Computed values

Q: What does transition-state theory on rev-vdW-DF2//r2SCAN+rVV10 give for WCl5 adsorbed on a full inhibitor layer of bis(dimethylamino)dimethylsilane (bound by SiMe2(NMe2)2 + H* → SiC4H12N* + C2H7N; 2.1 per nm²), less one molecule per cell, on a-SiO$_{2}$ with an OH site density of 4.1 sites/nm² (lateral cell area 1.45 nm², under 10 Pa of gas) (remark: not checked against measurements; a better pose may have been missed; one patch of a glass that a learned potential made; the reference layer relaxed to a lower form; the slab has a lower form; with estimated vibrations)?
A: The log10 of the equilibrium site occupancy (fraction of sites) by the intact molecule at 400 °C, neglecting reactions is -7.9.